First-principles data

According to PBEsol on r2SCAN geometries, Fe diffusion via vacancies in AlTi2N (P6_3/mmc, No. 194) (substituting for Al, as a complex with a vacant Al site) (remark: the same calculation in r2SCAN missed its lab check) has an extrinsic diffusion activation energy (fixed vacancy concentration) of 0.87 eV.
At the RPBE on r2SCAN geometries level, Co diffusion via vacancies in niobium disilicide (NbSi2) (P6_222, No. 180) (substituting for Nb, as a complex with a vacant Nb site) (remark: the same calculation in r2SCAN missed its lab check; an upper bound) shows an extrinsic diffusion activation energy (fixed vacancy concentration) of 4.21 eV.
According to r2SCAN, Na diffusion via vacancies in AlMo3 (Pm-3n, No. 223) (substituting for Mo, as a complex with a vacant Mo site) (remark: this method missed its lab check; an upper bound) has an extrinsic diffusion activation energy (fixed vacancy concentration) of 2.52 eV.
At the PBEsol on r2SCAN geometries level, W migration by the vacancy mechanism in RuSi (Pm-3m) (on Si's site, paired with a vacancy of Si) (remark: the same calculation in r2SCAN missed its lab check; may not be converged with the cell's size; an upper bound) shows an extrinsic diffusion activation energy (fixed vacancy concentration) of 3.40 eV.